Simulation summary

surface-hydroxylated (0001) α-Al2O3 (areal density of bridging OH = 15.3 nm⁻²), C atom (in a molecule with no bond to the surface; bonded to O and 2 C; one of 2 alike) of intact adsorbed hexafluoroacetylacetone (enol), adsorbed at an areal density of 0.73/nm² by r2SCAN on r2SCAN+rVV10 geometries (remark: at best metastable, as a reacted form is lower) → spread of the C 1s initial-state shifts across like atoms (highest minus lowest) 0.07 eV